Simulation summary

the aqueous cleavage of the Zn-O bond of Zn(OH)(H2O)2-OZn(OH)(H2O)2 (a cluster model of an oxide of In, Ga, Zn or Sn, such as IGZO or ITO) by HCl (3 further explicit waters, etchant at 1 mol/L, its parts already together, a path on which the metal first binds the new group) was studied in LC-ωPBE-D3(BJ)/SMD//B3LYP-D4 (remark: this method missed its lab check; the change with temperature is unreliable; the metal has fewer neighbors than in many solids, so may react far more easily than its film; the metal may hold too few waters; ωB97M-V's barriers on metals are below measured ones; forms with a further bridge, which can be much lower, were left out), where its log10 of the reaction rate per bond in 1/s from the Eyring equation at 80 °C with the preassociated etchant complex at 1 M equals 6.3.
Within ωB97M-V/C-PCM//B3LYP-D4, the cleavage of the Ge-H bond of Ge(GeH3)3-H (a cluster model of germanium) by HF2⁻ with NH4⁺ in aqueous solution (3 further explicit waters, etchant at 1 mol/L, its parts already together, direct path with no adduct) (remark: this method missed its lab check; the change with temperature is unreliable; ωB97M-V's barriers for Ge and SiGe are far above those from measured etch rates) is found to have a log10 of the reaction rate per bond in 1/s from the Eyring equation at 80 °C with the preassociated etchant complex at 1 M of -10.3.
the aqueous cleavage of the Si-O bond of Si(CH3)(OH)2-OSiH3 (a cluster model of a low-k organosilicate) by acetic acid (3 further explicit waters, etchant at 1 mol/L, associative path) was studied in r²SCAN-D4/SMD//B3LYP-D4 (remark: this method missed its lab check; the change with temperature is unreliable), where its log10 of the pseudo-first-order Eyring rate constant per bond in s⁻¹ at 80 °C and 1 mol/L etchant equals -0.8.
Within ωB97M-V/C-PCM//B3LYP-D4, Si-N bond scission by aqueous H3PO4 in Si(OH)3-NH2 (a model cluster for Si3N4) (no further explicit waters, etchant at 1 mol/L, associative path) (remark: this method missed its lab check; the change with temperature is unreliable; ωB97M-V's Si-N barriers are far below those from measured etch rates) is found to have a log10 of the pseudo-first-order Eyring rate constant per bond in s⁻¹ at 80 °C and 1 mol/L etchant of 10.9 and a log10 of the pseudo-first-order Eyring rate constant per bond in s⁻¹ at 160 °C and 1 mol/L etchant of 10.5.
Within LC-ωPBE-D3(BJ)/SMD//B3LYP-D4, the Si–O bond-breaking reaction of HF with the zirconium silicate cluster SiF3-OZr(OH)3 in water (3 further explicit waters, etchant at 1 mol/L, associative path) (remark: this method missed its lab check; the change with temperature is unreliable; the metal has fewer neighbors than in many solids, so may react far more easily than its film; the metal may hold too few waters; forms with a further bridge, which can be much lower, were left out) is found to have a log10 of the pseudo-first-order Eyring rate constant per bond in s⁻¹ at 80 °C and 1 mol/L etchant of 6.5.
the aqueous oxidation of the Ge-Si bond of GeH2(SiH3)-SiH3 (a cluster model of SiGe) by H2O2 (2 further explicit waters, etchant at 1 mol/L, multistep oxidation) was studied in PBE0-D3(BJ)/SMD//B3LYP-D4 (remark: this method missed its lab check; the change with temperature is unreliable; ωB97M-V's barriers for Ge and SiGe are far above those from measured etch rates), where its log10 of the pseudo-first-order Eyring rate constant per bond in s⁻¹ at 80 °C and 1 mol/L etchant equals -7.3.
the aqueous cleavage of the Si-Si bond of SiH(OH)-SiH2 in the ring SiH(OH)(SiH2)5 (a cluster model of amorphous silicon) by HF (3 further explicit waters, etchant at 1 mol/L, associative path) was studied in PBE0-D3(BJ)/SMD//B3LYP-D4 (remark: this method missed its lab check; the change with temperature is unreliable), where its log10 of the pseudo-first-order Eyring rate constant per bond in s⁻¹ at 80 °C and 1 mol/L etchant equals -1.0.
the cleavage of the Zn–O bond of the Zn(OH)(H2O)2–OSn(OH)3 cluster by HCl in aqueous solution (model of In, Ga, Zn or Sn oxide, e.g. IGZO or ITO) (3 further explicit waters, etchant at 1 mol/L, its parts already together, a path on which the metal first binds the new group) was studied in LC-ωPBE-D3(BJ)/SMD//B3LYP-D4 (remark: this method missed its lab check; the change with temperature is unreliable; the metal has fewer neighbors than in many solids, so may react far more easily than its film; the metal may hold too few waters; ωB97M-V's barriers on metals are below measured ones; forms with a further bridge, which can be much lower, were left out), where its log10 of the reaction rate per bond in 1/s from the Eyring equation at 80 °C with the preassociated etchant complex at 1 M equals 8.0.
Within r²SCAN-D4/SMD//B3LYP-D4, the aqueous Si(OH)2F-OSiH3 + F⁻ reaction (Si–O cleavage, SiO2 cluster model) (1 further explicit water, etchant at 1 mol/L, associative path) (remark: this method missed its lab check; the change with temperature is unreliable; with so few waters the barrier may be far off) is found to have a log10 of the pseudo-first-order Eyring rate constant per bond in s⁻¹ at 80 °C and 1 mol/L etchant of 4.7.
Within LC-ωPBE-D3(BJ)/SMD//B3LYP-D4, the aqueous Ti(OH)3-OTi(OH)3 + F⁻ reaction (Ti–O cleavage, TiO2 cluster model) (4 further explicit waters, etchant at 1 mol/L, a path on which the metal first binds the new group) (remark: this method missed its lab check; the change with temperature is unreliable; the metal has fewer neighbors than in many solids, so may react far more easily than its film; the metal may hold too few waters; ωB97M-V's barriers on metals are below measured ones; forms with a further bridge, which can be much lower, were left out) is found to have a log10 of the pseudo-first-order Eyring rate constant per bond in s⁻¹ at 80 °C and 1 mol/L etchant of 7.6.
Within LC-ωPBE-D3(BJ)/SMD//B3LYP-D4, the aqueous cleavage of the Si-P bond of SiH2(OH)-PH2 (a cluster model of phosphorus-doped silicon) by F⁻ with NH4⁺ (3 further explicit waters, etchant at 1 mol/L, its parts already together, associative path) (remark: this method missed its lab check; the change with temperature is unreliable) is found to have a log10 of the reaction rate per bond in 1/s from the Eyring equation at 80 °C with the preassociated etchant complex at 1 M of 3.3.
Within r²SCAN-D4/SMD//B3LYP-D4, the aqueous SiF3-OSiH3 + F⁻ reaction (Si–O cleavage, SiO2 cluster model) (2 further explicit waters, etchant at 1 mol/L, associative path) (remark: this method missed its lab check; the change with temperature is unreliable) is found to have a log10 of the pseudo-first-order Eyring rate constant per bond in s⁻¹ at 80 °C and 1 mol/L etchant of 6.9.
the aqueous cleavage of the Si-N bond of Si(OPO(OH)2)(OH)2-NHSiH3 (a cluster model of nitride in phosphoric acid) by two HF (3 further explicit waters, etchant at 1 mol/L, its parts already together, associative path) was studied in LC-ωPBE-D3(BJ)/SMD//B3LYP-D4 (remark: this method missed its lab check; the change with temperature is unreliable; ωB97M-V's Si-N barriers are far below those from measured etch rates), where its log10 of the reaction rate per bond in 1/s from the Eyring equation at 80 °C with the preassociated etchant complex at 1 M equals 7.1.
the aqueous cleavage of the Si-N bond of Si(OH)3-NHSiH3 (a cluster model of silicon nitride) by HF2⁻ (6 further explicit waters, etchant at 1 mol/L, associative path) was studied in ωB97M-V/C-PCM//B3LYP-D4 (remark: this method missed its lab check; the change with temperature is unreliable; ωB97M-V's Si-N barriers are far below those from measured etch rates), where its log10 of the pseudo-first-order Eyring rate constant per bond in s⁻¹ at 80 °C and 1 mol/L etchant equals 2.4.
the aqueous cleavage of the Si-O bond of Si(OH)2-O in the ring Si(OH)2O(SiH2O)3 (a cluster model of SiO2) by H2F3⁻ (3 further explicit waters, etchant at 1 mol/L, associative path) was studied in PBE0-D3(BJ)/SMD//B3LYP-D4 (remark: this method missed its lab check; the change with temperature is unreliable), where its log10 of the pseudo-first-order Eyring rate constant per bond in s⁻¹ at 80 °C and 1 mol/L etchant equals 4.1.
Within r²SCAN-D4/SMD//B3LYP-D4, the breaking of the Si-O bond in a cluster model of SiO2, Si(OH)2F-OSiH3, on reaction with OH⁻ in the aqueous phase (4 further explicit waters, etchant at 1 mol/L, associative path) (remark: this method missed its lab check; the change with temperature is unreliable) is found to have a log10 of the pseudo-first-order Eyring rate constant per bond in s⁻¹ at 80 °C and 1 mol/L etchant of 4.0.
Ti–O bond scission in TiF3-OTi(OH)3, a molecular model of TiO2, via acidic hydrolysis with H3O⁺ in water (3 further explicit waters, etchant at 1 mol/L, hydrolysis) was studied in PBE0-D3(BJ)/SMD//B3LYP-D4 (remark: this method missed its lab check; the change with temperature is unreliable; the metal has fewer neighbors than in many solids, so may react far more easily than its film; the metal may hold too few waters; ωB97M-V's barriers on metals are below measured ones; forms with a further bridge, which can be much lower, were left out), where its log10 of the pseudo-first-order Eyring rate constant per bond in s⁻¹ at 80 °C and 1 mol/L etchant equals 5.2 and its log10 of the pseudo-first-order Eyring rate constant per bond in s⁻¹ at 160 °C and 1 mol/L etchant equals 6.3.
the aqueous SiF3-NHCH3 + F⁻ reaction (Si–N cleavage, SiCN cluster model) (3 further explicit waters, etchant at 1 mol/L, associative path) was studied in PBE0-D3(BJ)/SMD//B3LYP-D4 (remark: this method missed its lab check; the change with temperature is unreliable; ωB97M-V's Si-N barriers are far below those from measured etch rates), where its log10 of the pseudo-first-order Eyring rate constant per bond in s⁻¹ at 80 °C and 1 mol/L etchant equals 6.2.
Within r²SCAN-D4/SMD//B3LYP-D4, the breaking of the Ga-As bond in a cluster model of GaAs, Ga(OH)2(H2O)-AsH2, on reaction with OH⁻ in the aqueous phase (2 further explicit waters, etchant at 1 mol/L, hydrolysis) (remark: this method missed its lab check; the change with temperature is unreliable; the metal has fewer neighbors than in many solids, so may react far more easily than its film; the metal may hold too few waters; ωB97M-V's barriers on metals are below measured ones) is found to have a log10 of the pseudo-first-order Eyring rate constant per bond in s⁻¹ at 80 °C and 1 mol/L etchant of -0.1.
Within PBE0-D3(BJ)/SMD//B3LYP-D4, the reaction SiH(OSiH3)(SiH3)-SiH3 + NH2O⁻ (Si-Si cleavage, aqueous, Si native oxide cluster model) (3 further explicit waters, etchant at 1 mol/L, associative path) (remark: this method missed its lab check; the change with temperature is unreliable) is found to have a log10 of the pseudo-first-order Eyring rate constant per bond in s⁻¹ at 80 °C and 1 mol/L etchant of 4.2.
Within ωB97M-V/C-PCM//B3LYP-D4, the aqueous cleavage of the Ge-Si bond of GeH(SiH3)2-SiH3 (a cluster model of SiGe) by F⁻ with NH4⁺ (3 further explicit waters, etchant at 1 mol/L, its parts already together, direct path with no adduct) (remark: this method missed its lab check; the change with temperature is unreliable; ωB97M-V's barriers for Ge and SiGe are far above those from measured etch rates) is found to have a log10 of the reaction rate per bond in 1/s from the Eyring equation at 80 °C with the preassociated etchant complex at 1 M of -14.8.
the aqueous cleavage of the Si-N bond of Si(OSi(OH)3)(OH)2-NHSiH3 (a cluster model of nitride with silica on it) by H2PO4⁻ (3 further explicit waters, etchant at 1 mol/L, associative path) was studied in ωB97M-V/C-PCM//B3LYP-D4 (remark: this method missed its lab check; the change with temperature is unreliable; ωB97M-V's Si-N barriers are far below those from measured etch rates), where its log10 of the pseudo-first-order Eyring rate constant per bond in s⁻¹ at 80 °C and 1 mol/L etchant equals 4.3 and its log10 of the pseudo-first-order Eyring rate constant per bond in s⁻¹ at 160 °C and 1 mol/L etchant equals 4.5.
the aqueous cleavage of the Si-N bond of Si(SiH3)2(NH2)-NHSiH3 (a cluster model of silicon-rich nitride) by water (3 further explicit waters, in pure water, associative path) was studied in PBE0-D3(BJ)/SMD//B3LYP-D4 (remark: this method missed its lab check; the change with temperature is unreliable; ωB97M-V's Si-N barriers are far below those from measured etch rates), where its common logarithm of the transition-state theory (TST) rate per bond per second in pure water at 80 °C equals 1.0 and its common logarithm of the transition-state theory (TST) rate per bond per second in pure water at 160 °C equals 1.5.
Within r²SCAN-D4/SMD//B3LYP-D4, the wet-chemical step in which aqueous OH⁻ breaks the Si-Cl bond on post-halogen-etch silicon (modeled as the cluster Si(SiH3)3-Cl) (3 further explicit waters, etchant at 1 mol/L, direct path with no adduct) (remark: this method missed its lab check; the change with temperature is unreliable) is found to have a log10 of the pseudo-first-order Eyring rate constant per bond in s⁻¹ at 80 °C and 1 mol/L etchant of 6.6.
Within r²SCAN-D4/SMD//B3LYP-D4, the aqueous cleavage of the Si-O bond of Si(OH)3-OAs(OH)2 (a cluster model of arsenic-doped oxide) by OH⁻ with N(CH3)4⁺ (3 further explicit waters, etchant at 1 mol/L, its parts already together, associative path) (remark: this method missed its lab check; the change with temperature is unreliable) is found to have a log10 of the reaction rate per bond in 1/s from the Eyring equation at 80 °C with the preassociated etchant complex at 1 M of 6.2.
Within LC-ωPBE-D3(BJ)/SMD//B3LYP-D4, the breaking of the Ta-O bond in a cluster model of Ta2O5, TaO(OH)2-OTaO(OH)2, on reaction with OH⁻ in the aqueous phase (3 further explicit waters, etchant at 1 mol/L, hydrolysis) (remark: this method missed its lab check; the change with temperature is unreliable; the metal has fewer neighbors than in many solids, so may react far more easily than its film; the metal may hold too few waters; ωB97M-V's barriers on metals are below measured ones; forms with a further bridge, which can be much lower, were left out) is found to have a log10 of the pseudo-first-order Eyring rate constant per bond in s⁻¹ at 80 °C and 1 mol/L etchant of 4.9.
Within LC-ωPBE-D3(BJ)/SMD//B3LYP-D4, the aqueous cleavage of the Sn-O bond of Sn(OH)3-OSn(OH)3 (a cluster model of SnO2) by water (4 further explicit waters, in pure water, hydrolysis) (remark: this method missed its lab check; the metal has fewer neighbors than in many solids, so may react far more easily than its film; the metal may hold too few waters; ωB97M-V's barriers on metals are below measured ones; forms with a further bridge, which can be much lower, were left out) is found to have a common logarithm of the transition-state theory (TST) rate per bond per second in pure water at 25 °C of 5.2.
the aqueous cleavage of the Ti-O bond of Ti(OH)3-OSi(OH)3 (a cluster model of a silicate of Ti) by HF2⁻ (3 further explicit waters, etchant at 1 mol/L, a path on which the metal first binds the new group) was studied in r²SCAN-D4/SMD//B3LYP-D4 (remark: this method missed its lab check; the change with temperature is unreliable; the metal has fewer neighbors than in many solids, so may react far more easily than its film; the metal may hold too few waters; ωB97M-V's barriers on metals are below measured ones; forms with a further bridge, which can be much lower, were left out), where its log10 of the pseudo-first-order Eyring rate constant per bond in s⁻¹ at 80 °C and 1 mol/L etchant equals 8.0.
Within PBE0-D3(BJ)/SMD//B3LYP-D4, the oxidation of the Si–Ge bond in SiH2(OH)-GeH3 (a cluster model of SiGe) by aqueous H2O2 in the presence of F⁻ (3 further explicit waters, etchant at 1 mol/L, its parts already together, multistep oxidation) (remark: this method missed its lab check; the change with temperature is unreliable; ωB97M-V's barriers for Ge and SiGe are far above those from measured etch rates) is found to have a log10 of the reaction rate per bond in 1/s from the Eyring equation at 80 °C with the preassociated etchant complex at 1 M of 3.8.
Within PBE0-D3(BJ)/SMD//B3LYP-D4, H2PO4⁻-mediated Si–N bond breaking in the Si(NHSiH3)2(NH2)-NH2 cluster model of silicon nitride in water (3 further explicit waters, etchant at 1 mol/L, associative path) (remark: this method missed its lab check; the change with temperature is unreliable; ωB97M-V's Si-N barriers are far below those from measured etch rates) is found to have a log10 of the pseudo-first-order Eyring rate constant per bond in s⁻¹ at 80 °C and 1 mol/L etchant of 6.7 and a log10 of the pseudo-first-order Eyring rate constant per bond in s⁻¹ at 160 °C and 1 mol/L etchant of 6.0.
Within PBE0-D3(BJ)/SMD//B3LYP-D4, the aqueous cleavage of the Si-Si bond of Si(OH)3-SiH2PH2 (a cluster model of phosphorus-doped silicon) by water (3 further explicit waters, in pure water, associative path) (remark: this method missed its lab check; the change with temperature is unreliable) is found to have a common logarithm of the transition-state theory (TST) rate per bond per second in pure water at 80 °C of -2.2 and a common logarithm of the transition-state theory (TST) rate per bond per second in pure water at 160 °C of -1.2.
Within r²SCAN-D4/SMD//B3LYP-D4, the aqueous Si(OH)3-OSi(OH)2F + HF reaction (Si–O cleavage, SiO2 cluster model) (3 further explicit waters, etchant at 1 mol/L, associative path) (remark: this method missed its lab check; the change with temperature is unreliable) is found to have a log10 of the pseudo-first-order Eyring rate constant per bond in s⁻¹ at 80 °C and 1 mol/L etchant of 5.4.